DFT results

When La substituted at the Ta position in non-crystalline TaC (mean of the per-site values) is calculated with PBEsol on r2SCAN geometries (remark: not checked against measurements; a learned potential made the glass; only 1 site gave a value; sites were chosen for an easy hop of the host's atom), the barrier to hop into a neighbouring Ta vacancy is 0.62 eV and the activation energy of the vacancy hop relative to Ta's own (barrier difference less binding) is -2.68 eV.